Computed values

DFT-r2SCAN gives GaNb₆Ca (No. 63) a mass density of 6.75 g/cc, a decomposition energy ΔEd (compound minus competing phases) of 43 meV/atom, an E_coh of 5.54 eV per atom and a density of states at the Fermi level of 1.19 per eV per atom.
DFT-r2SCAN predicts that MnCo4Al3 (Pmmm) has a modulus of rigidity of 119 GPa and an E-modulus of 290 GPa.